Simulation summary

Compound	Space group	System	Method	Remark	Result
WC	P-6m2	Rh on W's site	PBEsol on r2SCAN geometries	not checked against measurements	solution energy (against bulk Rh and bulk W) 2.14 eV
additional bismuth atom in the amorphous W₂C matrix	-	largest interstitial voids as initial sites, relaxed, arithmetic mean over sites	RPBE on r2SCAN geometries	not checked against measurements; a learned potential made the glass; an estimate, as the glass settled further at some sites	solution energy (against bulk Bi) 4.14 eV
Ni₂Si (dinickel silicide)	Pnma, #62	Ga atom occupying a Ni lattice site, lowest-energy inequivalent site, rich limits bounded by the elemental phases or spontaneous vacancy formation, competing compounds not considered	optB86b-vdW on r2SCAN geometries	not checked against measurements	solution energy (Ni-rich, Ga from bulk Ga) 1.66 eV; solution energy (Si-rich, Ga from bulk Ga) 0.86 eV
extra tin atom in phosphosilicate glass with a 1:8 P-to-Si ratio	-	charge state 0, averaged over the lowest-energy site in each cell	r2SCAN+rVV10 on r2SCAN geometries	not checked against measurements; the glass is a bond-switching model	solution energy (against bulk Sn) 1.21 eV; solution energy (against a free Sn atom) -2.18 eV